- NiPd<sub>2</sub>Te<sub>6</sub> in P-31m, trigonal, (10-10) slab, film thickness 6.0 Å: SOGGA density of states within about 0.2 eV of the Fermi energy 0.565 states/eV per atom
- SnAu<sub>2</sub> in I4/mmm, tetragonal, (101) slab, film thickness 17.0 Å: DFT-LDA density of states within about 0.2 eV of the Fermi energy 0.343 states/eV per atom
- CoWZrSi<sub>2</sub> in I-4m2, tetragonal, (100) slab, film thickness 5.6 Å: GGA-PBEsol density of states within about 0.2 eV of the Fermi energy 0.816 states/eV per atom, spin polarisation of the electronic states near the Fermi level 1.79 %, maximum atom-resolved spin moment 0.265 μ_B
- L21-AlNi<sub>2</sub>Ti, (110) slab, film thickness 8.2 Å: r2SCAN+rVV10 density of states within about 0.2 eV of the Fermi energy 0.659 states/eV per atom
- Bi<sub>2</sub>La<sub>3</sub>Te in P-3m1, trigonal, (11-20) slab, film thickness 9.2 Å: DFT-LDA density of states within about 0.2 eV of the Fermi energy 0.495 states/eV per atom
- LuVO3 in Pnma, (001) surface, 5.1 Å film: WC density of states within about 0.2 eV of the Fermi energy 0.597 states/eV per atom, spin polarisation of the electronic states near the Fermi level 100 %, maximum atom-resolved spin moment 1.805 μ_B
- Nb<sub>2</sub>TaGe<sub>6</sub> in C222, orthorhombic: r2SCAN meta-GGA density of states within about 0.2 eV of the Fermi energy 0.389 states/eV per atom
- MoNb<sub>2</sub>Ti in Fm-3m, cubic, (110) slab, film thickness 4.5 Å: SG4 density of states within about 0.2 eV of the Fermi energy 1.440 states/eV per atom
- Zn<sub>2</sub>Pt<sub>3</sub>, slab cut parallel to the (0001) plane, t<sub>film</sub> ≈ 11 Å, surface ∥ parent {111}_cubic, outermost Pt → Ni: SCAN+rVV10 density of states within about 0.2 eV of the Fermi energy 0.694 states/eV per atom
- Ag<sub>3</sub>Rh<sub>2</sub>Mg<sub>4</sub> in P-3m1, trigonal: HSE06 hybrid DFT density of states within about 0.2 eV of the Fermi energy 0.245 states/eV per atom
- AlGa<sub>2</sub>Hf<sub>2</sub> in Fdd2, orthorhombic: HSE03 density of states within about 0.2 eV of the Fermi energy 0.432 states/eV per atom
- ordered InAs<sub>0.6</sub>Sb<sub>0.4</sub> in C2/m, monoclinic, (001) slab, film thickness 13.1 Å: SCAN+rVV10 density of states within about 0.2 eV of the Fermi energy 0.416 states/eV per atom
- NpSe<sub>3</sub> in P2<sub>1</sub>/m, monoclinic, 2D sheet, 1-layer: r2SCAN+D3(BJ) density of states within about 0.2 eV of the Fermi energy 0.419 states/eV per atom, spin polarisation of the electronic states near the Fermi level 100 %, maximum atom-resolved spin moment 3.073 μ_B
- PtFeSc<sub>2</sub> in P4/mmm, tetragonal: r2SCAN meta-GGA density of states within about 0.2 eV of the Fermi energy 0.206 states/eV per atom
- Hf3VS2Se6 in Cm, sheet, 2 layers: DFT-LDA density of states within about 0.2 eV of the Fermi energy 0.427 states/eV per atom, spin polarisation of the electronic states near the Fermi level 87.57 %, maximum atom-resolved spin moment 1.122 μ_B
- CuAu<sub>8</sub>Ge<sub>2</sub> in C2/m, monoclinic, (010) slab, film thickness 10.6 Å: GGA-PBEsol density of states within about 0.2 eV of the Fermi energy 0.359 states/eV per atom
- CaIrNiP2 in I-4m2, (100) surface, 5.9 Å film: r2SCAN meta-GGA density of states within about 0.2 eV of the Fermi energy 0.501 states/eV per atom
- YPdGa in Pnma, (001) surface, 15.0 Å film: HSE06 hybrid DFT density of states within about 0.2 eV of the Fermi energy 0.449 states/eV per atom
- InCu<sub>2</sub>Lu<sub>2</sub> in P4/mbm, tetragonal, (101) slab, film thickness 9.8 Å: BEEF-vdW (remark: doubtful) density of states within about 0.2 eV of the Fermi energy 0.700 states/eV per atom
- Al<sub>2</sub>YLa in P4/mmm, tetragonal, (110) slab, film thickness 10.3 Å: HSE06 hybrid DFT density of states within about 0.2 eV of the Fermi energy 0.419 states/eV per atom
- Nb2VAu in P4/mmm, (110) surface, 4.6 Å film: r2SCAN+SOC density of states within about 0.2 eV of the Fermi energy 0.867 states/eV per atom
- Zn<sub>2</sub>Rh<sub>3</sub>Sb in P-3m1, trigonal, (11-20) slab, film thickness 6.5 Å: r2SCAN meta-GGA density of states within about 0.2 eV of the Fermi energy 0.555 states/eV per atom
- Cu<sub>2</sub>La<sub>3</sub> in I4/mmm, tetragonal, (101) slab, film thickness 3.6 Å: r2SCAN meta-GGA density of states within about 0.2 eV of the Fermi energy 1.608 states/eV per atom
- Nb2VC2 in C2/m, (001) surface, 11.0 Å film: r2SCAN meta-GGA density of states within about 0.2 eV of the Fermi energy 0.594 states/eV per atom
- Cu<sub>3</sub>Ag<sub>5</sub> in C2/m, monoclinic, (100) slab, film thickness 13.5 Å: v2-sregTM density of states within about 0.2 eV of the Fermi energy 0.324 states/eV per atom
- BaCu2Si in Pmmn: r2SCAN+SOC density of states within about 0.2 eV of the Fermi energy 0.337 states/eV per atom
- Cu<sub>4</sub>As in I4/m, tetragonal, (110) slab, film thickness 12.3 Å: r2SCAN meta-GGA density of states within about 0.2 eV of the Fermi energy 0.248 states/eV per atom
- ZnCu<sub>2</sub>Sr<sub>2</sub> in Immm, orthorhombic, (100) slab, film thickness 4.2 Å: r2SCAN+SOC (remark: doubtful) density of states within about 0.2 eV of the Fermi energy 0.489 states/eV per atom
- Sc4Te4Se in C2/m, (110) surface, 11.3 Å film: HSE06 hybrid DFT density of states within about 0.2 eV of the Fermi energy 0.384 states/eV per atom
- AlNb<sub>4</sub>C<sub>2</sub>P in P-6m2, hexagonal, (11-20) slab, film thickness 7.9 Å: r2SCAN meta-GGA density of states within about 0.2 eV of the Fermi energy 0.635 states/eV per atom
- ZnRu<sub>4</sub>Ti<sub>5</sub> in P4/mmm, tetragonal, (110) slab, film thickness 8.6 Å: r2SCAN+rVV10 density of states within about 0.2 eV of the Fermi energy 0.739 states/eV per atom
- Ni<sub>3</sub>Pt<sub>5</sub>Co<sub>2</sub> in C2/m, monoclinic: PBEsol+SOC density of states within about 0.2 eV of the Fermi energy 1.315 states/eV per atom, maximum atom-resolved spin moment 1.869 μ_B, maximum absolute local orbital moment 0.096 μ_B